Computed values

Q: What does r2SCAN on r2SCAN+rVV10 geometries give for an N atom (in C8H20N2OTa; bonded to 2 C and Ta) of the adsorbed product of the step O-Ta(NtBu)(NEt2)2* + H2O → O-Ta(NtBu)(NEt2)(OH)* + HNEt2 (earlier: Ta(NtBu)(NEt2)3 binds at O-H and loses NEt2 as HNEt2) on non-crystalline InGaZnO4 carrying 6.9 OH per nm² of surface (coverage 0.86 per nm²) (remark: one small patch, and a learned potential made the glass; the surface is metastable, as it has a lower form; the product may have lower forms)?
A: The ground-state Bader charge of N is -1.23 e, the final-state Bader charge of N, including the core-hole charge is -1.17 e and the ΔN_Bader of the adsorbate (core-hole state minus ground state, overestimates charge transfer) is 0.20.

Q: What does DD-r2SCAN give for Zn on Zr's site in monoclinic ZrO2 (P21/c) (net spin 0 μB at charge 0 and 1 μB at charge -1) (remark: one charge is never the lowest (negative U); one vibration describes it poorly; from an extrapolated curve; such values missed their lab check)?
A: The Huang–Rhys factor on the q = 0 potential energy surface, starting from the q = -1 structure is 47.

Q: What does binary-encounter-Bethe (BEB) theory on G0W0 levels//ωB97X-D3(BJ) give for gaseous Si(SH)2 (name: bis(sulfanyl)silicon) (remark: not checked against measurements)?
A: The electron-impact ionisation rate coefficient for Maxwellian electrons at kT = 2 eV is 5.8e-16 m³/s, the electron-impact ionisation rate coefficient for Maxwellian electrons at kT = 3 eV is 4.2e-15 m³/s, the electron-impact ionisation rate coefficient for Maxwellian electrons at kT = 5 eV is 2.4e-14 m³/s and the electron-impact ionisation rate coefficient for Maxwellian electrons at kT = 10 eV is 1.1e-13 m³/s.

Q: What does HSE06 ΔSCF on r2SCAN+rVV10 geometries give for a C atom (in CH3; bonded to 3 H, and to Si of the surface) of reacted AlMe3 (split into C2H6AlBr (with Br from the slab, with no bond to the surface) and CH3 (on Si)) on Si(100)-(2×1), with one Br on each dimer atom (coverage 0.85 per nm²) (remark: its lab check passed, but had no case like this; other products may be lower)?
A: The C 1s core-level binding energy (CLBE, from the surface's pre-adsorption vacuum level, aligned to one measured peak) is 289.08 eV.

Q: What does PBEsol at r2SCAN's lattice give for the carbon–tantalum complex (C_O–Ta_Hf) in ordered Hf0.5Zr0.5O2 (Pc) (polar orthorhombic phase, Hf and Zr in alternate (001) planes, charge -3, at a 4-fold site of O, C1 symmetry, local vibrational mode: the only one) (remark: its lab check passed, but had no case like this)?
A: The ω_harm is 832 1/cm.

Task: estimate the PBEsol on rescaled r2SCAN geometries result for a freestanding 0.71 nm (10-10) film of Ta2N (P-3m1) (8 atomic layers, both faces Ta-terminated and cut 0.89 Å above the next Ta layer, 300 K, current along [1-210]) (remark: not checked against measurements; functionals differ widely on its moments).
Answer: ballistic Landauer conductance per unit width at μ − EF = -0.2 eV 8.53 G₀/nm, ballistic Landauer conductance per unit width at μ − EF = -0.1 eV 9.05 G₀/nm, ballistic Landauer conductance per unit width at μ − EF = +0.1 eV 6.98 G₀/nm and ballistic Landauer conductance per unit width at μ − EF = +0.2 eV 7.34 G₀/nm

Task: estimate the r²SCAN result for F on O's site next to In on Hf's site in monoclinic HfO2 (P21/c) (in its lowest form at each charge) (remark: not checked against measurements).
Answer: lowest principal elastic dipole moment at charge 0 (positive sign: defect expands the lattice) 1.9 eV, median of the three elastic dipole tensor eigenvalues for the defect with charge 0 (positive when the crystal tends to expand) 3.8 eV and largest principal value of the elastic dipole tensor in charge state 0 (positive for lattice expansion) 6.6 eV

Q: What does r²SCAN give for vacancy-mediated hafnium diffusion in NiSi (Pnma) (on Ni's site, paired with a vacancy of Ni, axes b < a < c)?
A: The Bader charge of Hf in the lowest-energy configuration is 1.54 e, the Hf magnetic moment in the lowest-energy configuration is 0 μB, the defect-induced volume change upon relaxation, lowest-energy state is 7.6 Å³, the minimum Hf-Ni distance in the ground state is 2.54 Å and the minimum Hf-Si distance in the ground state is 2.58 Å.

Q: What does r2SCAN with a full core hole give for an O atom (neighbours Zn at 1.99 Å (which has 4 O), In at 2.15 Å (6 O), In at 2.19 Å (5 O), Zn at 2.23 Å (5 O)) in amorphous indium gallium zinc oxide with an atomic ratio of In:Ga:Zn = 2:1:3 (defect-free, quenched sample 5, 1 eV broadening, energy scale calibrated to ZnO's measured peak) (remark: such values missed their lab check; a learned potential made the glass)?
A: The photon energy at which the O K-edge absorption cross section first reaches 0.25 Mb is 531.54 eV, the centre of gravity of the oxygen K-edge X-ray absorption spectrum over 528–548 eV is 538.10 eV, the O K-edge XAS peak position (1st of 3 peaks) is 533.2 eV, the hν at the 2nd of 3 O K-edge absorption maxima is 537.5 eV and the O K-edge photoabsorption peak location (no. 3 of 3) is 545.8 eV.

Task: estimate the HSE06 on r2SCAN geometries result for crystalline GaSb (F-43m) containing 6.25 Cd_Ga impurities per hundred Ga sites (1.1×10²¹ cm⁻³) (periodic array of neutral dopants, at the undoped r2SCAN+rVV10 lattice, no spin-orbit coupling) (remark: not checked against measurements).
Answer: energy of the L-point electron valley measured from the conduction-band edge, without doping 0.178 eV, change in L-valley energy upon doping, measured from the conduction band edge -0.011 eV, energy separation of the Δ valley at 0.81 ΓX from the conduction band edge in the undoped material 0.527 eV and Δ(E_valley − Ec), doped minus undoped, for the CB valley at 0.81 of Γ→X -0.016 eV

Task: estimate the r²SCAN result for a vacant arsenic site in B3 AlAs (net spin 1 μB at charge 0 and 0 μB at charge -1) (remark: one charge is never the lowest (negative U); from an extrapolated curve; such barriers missed their lab check, and real ones can be far lower).
Answer: classical e⁻ capture barrier (CCD curve crossing, q_initial = 0) 0.01 eV and classical hole trapping barrier from configuration-coordinate potential energy curves, defect charge -1 before capture 0.40 eV

Q: What does r²SCAN give for carbon on the lanthanum site in A-type La2O3 (net spin 1 μB at charge +2 and 0 μB at charge +1) (remark: the same atoms are lower as another defect; from an extrapolated curve; such values missed their lab check)?
A: The relaxation energy in charge state +2, from the equilibrium geometry of charge state +1 is 1.00 eV and the Huang–Rhys factor on the q = +2 potential energy surface, starting from the q = +1 structure is 42.

Task: estimate the HSE06 ΔSCF on r2SCAN+rVV10 geometries result for a C atom (in C9H17HfN2; bonded to 3 H and N; C-N 1.45 Å; one of 3 alike) of reacted HfCp(NMe2)3 (split into C9H17HfN2 (on O) and C2H6N (on Sn)) on clean rutile SnO2(110) (coverage 0.78 per nm²) (remark: its lab check passed, but had no case like this; other products may be lower).
Answer: C 1s core-level binding energy (CLBE, from the surface's pre-adsorption vacuum level, aligned to one measured peak) 291.64 eV

Q: What does LC-ωPBE-D3(BJ)/SMD//B3LYP-D4 give for the conversion of Sc(OH)2(NHScF2(H2O))(H2O) into ScF2(OOH)(H2O) and Sc(OH)2(NH2)(H2O) by reaction with H2O2 in water (undissociated molecules at 1 mol/L in pure water, no explicit solvent) (remark: checked against only a few measurements)?
A: The change in Gibbs energy on reaction at 25 °C is -57.2 kJ/mol.

Q: What does r2SCAN with half a core hole give for an O atom (neighbours Ga at 1.87 Å (which has 5 O), In at 2.13 Å (6 O), In at 2.20 Å (6 O), In at 2.31 Å (6 O)) in amorphous In-Ga oxide (In:Ga = 1:1) (defect-free, quenched sample 7, 1 eV broadening, energy scale calibrated to ZnO's measured peak) (remark: such values missed their lab check; a learned potential made the glass)?
A: The photon energy at which the O K-edge absorption cross section first reaches 0.25 Mb is 532.09 eV, the centre of gravity of the oxygen K-edge X-ray absorption spectrum over 528–548 eV is 539.01 eV, the O K-edge XAS peak position (1st of 3 peaks) is 534.0 eV, the hν at the 2nd of 3 O K-edge absorption maxima is 537.5 eV and the O K-edge photoabsorption peak location (no. 3 of 3) is 540.1 eV.

Q: What does ωB97M-V/SMD//B3LYP-D4 give for the third transition state in the aqueous cleavage of the Si-Si bond of Si(SiH3)(OH)2-SiH3 (a cluster model of silicon) by HF2⁻ (6 further explicit waters, etchant at 1 mol/L, associative path; at this point: H transfer)?
A: The charge of the central Si in Knizia's intrinsic atomic orbital scheme is 1.56 e and the IAO charge on the leaving Si is -0.10 e.

Task: estimate the rev-vdW-DF2 result for the reaction Hf(NH)F3* → Hf(HF)NF2* on Hf/N-terminated HfN(100) (remark: this method missed its lab check; probably too high; no saddle, and the path may rise further).
Answer: activation energy along the proposed path, from the adsorbed reactant 3.00 eV

Task: estimate the r²SCAN result for a P vacancy with added F near the interface of pseudomorphic In0.5Ga0.5As on InP(001) (2.3 Å into the InP from interface 1) (remark: one site in one model; not checked against measurements).
Answer: energy released on binding a free F atom, with the defect in charge state +2 both before and after 5.61 eV, energy released on binding a free F atom, with the defect in charge state +1 both before and after 4.63 eV and energy cost of removing the bound F as a free atom with the Fermi energy at the valence band edge Ev of In0.5Ga0.5As 4.91 eV

Q: What does DD-PBE0 on HSE06 geometries give for manganese on the silicon site in 3C-SiC (3C polytype, charge 0, spin 3/2, about Cs symmetry, nucleus: C with 3 Si at 1.85 to 1.89 Å and 1 Mn at 1.97 Å, 1.97 Å from the atom with the most spin)?
A: The isotropic ¹³C hyperfine coupling constant is -13.9 MHz, the ¹³C anisotropic hyperfine parameter b (A∥ = a + 2b) is -2.39 MHz and the atomic spin population (Voronoi partitioning) is -0.071 electrons.

Q: What does DD-PBE0 on HSE06 geometries give for Ag on Zn's site next to Li on Zn's site in wurtzite ZnO (P63mc) (charge -1, spin 1/2, about Cs symmetry, nucleus: O with 3 Zn at 1.94 to 1.95 Å and 1 Ag at 2.31 Å, 2.31 Å from the atom with the most spin, mean of 2 alike) (remark: the sign means little, as η is near 1)?
A: The ¹⁷O CQ is 1.07 MHz.

Task: estimate the harmonic transition-state theory on RPBE//rev-vdW-DF2 result for the reaction (Cp)* + O* → cyclo[CCHCHCHCH]* + OH* on Rh(100).
Answer: log₁₀(k1/s⁻¹), forward step, per site with θ = 1 for each adsorbed reactant, T = 200 °C -0.3, log₁₀(k1/s⁻¹), forward step, per site with θ = 1 for each adsorbed reactant, T = 300 °C 1.8, log₁₀(k1/s⁻¹), forward step, per site with θ = 1 for each adsorbed reactant, T = 400 °C 3.4 and log10 of the reverse rate coefficient in s⁻¹ per surface site at 300 °C, for unit coverages of the reacting species 8.1

Q: What does HSE give for a germanium monovacancy near the interface of HfO2 with the (001) face of germanium (7.5 Å into the Ge from interface 1, the upper (001) face of Ge against HfO2, at a site bonded to 4 Ge) (remark: one site in one model)?
A: The net spin magnetic moment in charge state -3 is 1 μB, the nearest Ge–Ge spacing across the vacancy for q = -3 is 3.06 Å and the maximum on-site spin moment from Hirshfeld partitioning, on Ge, charge state -3 is 0.22 μB.

Task: estimate the HSE result for an As monovacancy near the interface of HfO2-capped, Ga-terminated GaAs(001) (1.8 Å into the GaAs from interface 1, the upper cation-terminated (001) face of GaAs against HfO2, at a site bonded to 4 Ga, Fermi level at the VBM of GaAs, against grey As) (remark: one site in one model; the defect moves or rebonds away from this site; not checked against measurements).
Answer: formation energy of the defect with charge q = -4 8.30 eV

Q: What does BEEF-vdW on rescaled rev-vdW-DF2 geometries give for inward transport of atomic oxygen at the NiAl (100) facet terminated by aluminum (1.5 O atoms/nm², from its most stable site up to 2.15 Å deep to that 2.15 to 4.3 Å deep) (remark: not checked against measurements)?
A: The overall activation energy (no ZPE) is 0.52 eV.